First-principles data

orthorhombic AgHg$_2$InTe$_2$Se$_2$ (space group Fmm2, No. 42) by MS0 => ΔE$_{mix}$ vs. I$\bar{4}$2m AgHg$_2$InSe$_4$ and I$\bar{4}$2m AgHg$_2$InTe$_4$ 10.31 meV per atom